Within vdW-DF3-opt2, titanium niobium antimonide (TiNbSb) [I4/mmm] is found to have a cell volume per atom of 19 Å³/atom.
Within PBEsol, NbV7Ru4 [Cm] is found to have a B_0 of 250 GPa.